orthorhombic La3S4Br (space group Pnma) by r2SCAN+rVV10 → net magnetization 0.00 μB/atom
orthorhombic Mg2ZnSeS2 (space group Cmc2_1) by r2SCAN → net magnetization 0.00 μB/atom